Calculated properties

1. ScCuSnS$_3$ (space group P2$_1$/m): r²SCAN static dielectric constant 31
2. CsAgO$_2$ (space group C2/c): r2SCAN+D3(BJ) static dielectric constant 7
3. Al$_6$As$_5$N (space group P31m): GGA-PBEsol (remark: doubtful) static dielectric constant 13
4. ZrTiPt$_2$Si$_2$ (space group P$\bar{4}$m2), under biaxial strain of -2.4% in the (100) plane, other dimensions fixed: r²SCAN static dielectric constant 20
5. K2InH5 (space group P4/mmm): GGA-PBEsol static dielectric constant 11
6. La$_3$O$_4$I (space group P4/mmm): r²SCAN static dielectric constant 18
7. Ba$_3$SiS$_5$ (space group I4/mcm): r²SCAN static dielectric constant 15
8. InAlP$_2$ (space group R3m), (11$\bar{2}$0)-plane biaxial strain: +3%: GGA-PBEsol (remark: doubtful) static dielectric constant 13